With r²SCAN+rVV10, we obtain for Mg$_{3}$GeSe$_{4}$ [R3m, rhombohedral] a m*$_{DOS}$,e of 0.68 m_0, a lightest principal electron mass of 0.21 m_0, an electron effective mass in the heaviest direction of 0.24 m_0, an interband spacing to the next-higher band at the electron band edge of 0.04 eV, a m*$_{DOS}$,h of 0.04 m_0 and a minimum eigenvalue of the hole effective-mass tensor of 0.04 m_0.
With r²SCAN, of the electrons alone, at long wavelengths, we obtain for K$_{3}$TaSe$_{2}$S$_{2}$ [Fmm2, orthorhombic] a linear birefringence of 0.030 and a refraction index of 1.956.
With r2SCAN, we obtain for the La-Ag-Sn compound LaAg$_{2}$Sn$_{2}$ [I4/mmm, tetragonal] a ΔH$_{f}$ of -0.47 eV atom⁻¹.
Calculations on TaSbO$_{4}$ [Cc, monoclinic] with r2SCAN yield a ΔH$_{f}$ of -2.42 eV atom⁻¹.
Calculations on Cd2ZnGe3O9 [P-3] with an optimally tuned hybrid (PBE-based) yield a short-range HFX fraction α$_{SR}$ (tuned) of 25.7 % and a position variance ⟨r²⟩ − ⟨r⟩² of the tuning Wannier function of 1.00 Å².
Calculations on calcium hafnium oxide (Ca$_{2}$HfO$_{4}$) [Pbam, orthorhombic] with r²SCAN, averaged at 300 K yield an average effective mass of holes of 2.74 m_0.
Calculations on sodium platinum bromide (Na$_{2}$PtBr$_{4}$) [P4/mmm, tetragonal] with HSE06 yield a calculated band-gap energy of 2.35 eV.
Calculations on YHCl [P4/nmm, tetragonal] with r²SCAN+rVV10 yield a width of the transparency window above the lowest plasmon of 0.00 eV, a width of the spectral range with hyperbolic behavior of 0.36 eV, a CIE 1976 a,b chroma of 33, a lightness in CIE L*a*b* colour space of 68, a CIELAB red–green component of -7 and a b* of 32.
With r2SCAN, we obtain for lithium strontium lanthanum hydride (LiSrLaH$_{6}$) [F-43m, cubic] a ΔH$_{f}$ of -0.55 eV atom⁻¹.
With PBE, we obtain for nickel beryllium silicide (Ni$_{2}$BeSi) [Fm-3m, cubic] a ρ of 6.36 g cm⁻³, a ΔE vs. competing phases of -38 meV atom⁻¹, an atomisation energy per atom of 4.97 eV atom⁻¹ and a DOS(E$_{F}$) of 0.42 per eV per atom.
With r²SCAN+rVV10, we obtain for CH$_{3}$NH$_{3}$SnBr$_{3}$ [Pm, monoclinic] a volume of 16.6 A^3/atom.
With r²SCAN+rVV10, we obtain for the Zr-Pd-In compound ZrPdIn [P-62m, hexagonal] a ΔH$_{f}$ of -0.69 eV atom⁻¹.